Simulation summary

Calculations on a (100)-oriented surface of BaSn2O5 (C2/c) with r2SCAN meta-GGA yield a semilocal ionisation energy of 3.93 eV and a semilocal electron affinity of 1.71 eV.
Calculations on a (010)-oriented surface of MgB7 (Imma) with r2SCAN+rVV10 (remark: from the mean of two faces 0.5 eV apart) yield a semilocal ionisation energy of 4.56 eV and a semilocal electron affinity of 2.90 eV.